Calculated properties

Task: estimate the DFT-r2SCAN result for Heusler MgNi2Sn.
Answer: enthalpy of formation -0.23 eV atom⁻¹

Q: What does DFT-r2SCAN give for the interface between RhSi and Si(001)?
A: The interfacial energy per unit area (γ_int) is 1.37 J/m².

Q: What does HSE06 + spin-orbit coupling give for the AlN/AlxGa1−xN (x = 0.375) heterojunction grown on GaN(0001)?
A: The conduction band offset of Al0.375Ga0.625N with respect to AlN is -0.944 eV, the computed energy gap of AlN is 5.08 eV and the computed energy gap of Al0.375Ga0.625N is 3.88 eV.

Q: What does r²SCAN+rVV10 with HSE06 band edges give for Fm-3m Al(111) on Fm-3m Ba2MgWO6(111), fit 2 (remark: this method failed a lab check: a barrier's change between two metals on one substrate)?
A: The n-type Schottky barrier is 0.274 eV and the p-type Schottky barrier is 4.02 eV.